IrPt2Si4 [C2/m] | r²SCAN | mean distance from the Si site to its 5 nearest neighbours: 2.467 Å
monoclinic CoIr2Si4 [#12] | r²SCAN | mean distance from the Si site to its 5 nearest neighbours: 2.417 Å